an O vacancy in amorphous Ga-Zn oxide (Ga:Zn = 5:1), 174-atom sample no. 5 by HSE06 (relaxed in HSE06) + transition-state theory with r2SCAN prefactors (remark: a learned potential made the glass; not checked against measurements; the highest saddle's energy is only estimated; corrected for the glass's own relaxation) => activation energy of the defect's diffusivity (charge +2, 100 to 400 °C) 1.34 eV, log10 of the diffusivity's Arrhenius prefactor in cm²/s (charge +2, 100 to 400 °C) -2.1
hexagonal Hf (P6₃/mmc, no. 194), [101̄0] tensile deformation with full transverse and shear relaxation by DFT (r2SCAN) (remark: past the first instability in r2SCAN) => volume change (at 7.5% tensile strain) 3.2 %, volume change (at 10% tensile strain) 3.9 %, volume change (at 12.5% tensile strain) 4.4 %, volume change (at 15% tensile strain) 4.9 %, volume change (at 17.5% tensile strain) 5.5 %, volume change (at 20% tensile strain) 6.1 %
beta-Si₃N₄, Sc substitutional on Si (Sc(Si)), charge 0, spin 1/2, about Cs symmetry, nucleus: Si with 4 N at 1.73 to 1.75 Å, 3.33 Å from the atom with the most spin, mean of 4 alike by r2SCAN on HSE06 geometries (remark: the isotropic part lacks core polarization) => isotropic ²⁹Si hyperfine coupling a 5.40 MHz, axial ²⁹Si hyperfine coupling b (A∥ = a + 2b) -0.48 MHz
zircon-type ZrSiO₄, Pb substitutional on Zr (Pb(Zr)) by r2SCAN with HSE06 band edges (remark: may be too deep; a charge may not be stable) => zero phonon line (hole capture at charge -1) 3.52 eV, relaxation energy (hole capture at charge -1) 1.02 eV, mean phonon energy (hole capture at charge -1) 77 meV, lower bound on the Huang Rhys factor (hole capture at charge -1) 13.3, classical barrier to nonradiative capture (hole capture at charge -1) 1.52 eV, emission width at 300 K (hole capture at charge -1) 0.70 eV
the reaction SiH3Cl* → SiH2Cl* + H* on Si-terminated PtSi(011) (axes b < a < c) precovered with 4.4 PF3 per nm², 1.58 nm² cell by optB88-vdW//rev-vdW-DF2 (remark: the same calculation in rev-vdW-DF2 missed its lab check on clean surfaces' barriers; the layer has a lower arrangement that the search missed; counts from the reactant's rearranged layer; the search may have missed a lower arrangement of the layer; any barrier to entering the layer is left out) => energy of the transition state relative to the gas-phase reactant -0.24 eV
S on N's site with added H near the interface of Si3N4 on the polar faces of GaN, 3.9 Å into the GaN from interface 1, the Ga face, (0001), of GaN against Si3N4 by hybrid DFT (HSE06) (remark: one site in one model; this method missed its lab check) => isotropic Ga-69 hyperfine coupling of the atom with the most spin (charge state +1) 1862.6 MHz
bare Ru(0001), band of the Mo-F stretch of F bonded to Mo and Ru (the higher in wavenumber of 2 such; one mode per cell) at the reacting site after the step MoF6 → MoF5* + F*, 1.0 nm² cell by r2SCAN+rVV10 (remark: such values missed their lab check in r2SCAN+rVV10; the product may have lower forms) => harmonic wavenumber 505 cm-1
monoclinic ZrO2 (P21/c), La on Zr's site next to Ta on Zr's site, charge -1, spin 1/2, about C1 symmetry, nucleus: Ta with 7 O at 1.99 to 2.25 Å, part of the defect and with the most spin by DD-PBE0 on HSE06 geometries (remark: transition-metal guests' couplings missed their lab check; the orbital term is left out, and may be large; the isotropic part lacks core polarization) => axial ¹⁸¹Ta hyperfine coupling b (A∥ = a + 2b) -64.6 MHz
reaction ZrCp2Cl* → ZrCp2* + Cl* on Si-terminated ZrSi2(021) (axes c < a < b) by harmonic transition-state theory on optB88-vdW//rev-vdW-DF2 (remark: the same calculation in rev-vdW-DF2 missed its lab check on barriers) => log10 of the forward rate constant in s⁻¹ (200 °C) 5.0, log10 of the forward rate constant in s⁻¹ (300 °C) 6.3, log10 of the forward rate constant in s⁻¹ (400 °C) 7.3, log10 of the backward rate constant in s⁻¹ (300 °C, per site at unit coverages) 3.7
bare monoclinic HfO2(-111), band of the symmetric Mo-F stretch of F bonded to Mo (one mode per cell) at the reacting site after the step MoF6 → MoF5* + F*, 1.3 nm² cell by DFT-PBEsol (remark: such values missed their lab check in r2SCAN+rVV10; other bonds also changed, which the equation doesn't show; the product may have lower forms) => harmonic wavenumber 691 cm-1
Bi-segregated Cu(111)/Ti(0001) coincidence interface, A = 0.66 nm² per solute, coincidence lattice of 4:3 surface meshes, azimuthal rotation 30°, Ti strained by -0.6% and -0.6% by DFT (r2SCAN) (remark: not checked against measurements; an idealized interface, with no sites tried inside the Ti; the conductor would break within itself first) => free-surface segregation energy from a substitutional site in bulk Cu (negative if bound) (solute on the Ti fracture surface) -3.52 eV
zinc-blende SiGe (F-43m), Cr on Si's site, an ordered alloy, charge -1, spin 3/2, about C3v symmetry, nucleus: Si with 4 Ge at 2.40 Å, 7.85 Å from the atom with the most spin, mean of 6 alike by r2SCAN on HSE06 geometries (remark: may be spin-contaminated) => net spin on the atom (in its Voronoi cell) -0.008 electrons